crystal; theory; smallest bond length between N of the adsorbate and Sc of the surface [angstrom]; shortest Si(adsorbate)–Si(surface) bond length [angstrom]; smallest bond length between Si of the adsorbate and Sc of the surface [angstrom]; d(C–N) in the adsorbate [angstrom]; d(N–Si) in the adsorbate [angstrom]
SiN(CH₃)₂ on the Sc/Si-terminated ScSi(010) surface (c < a < b setting); rev-vdW-DF2; 2.32; 2.32; 2.86; 1.48; 1.92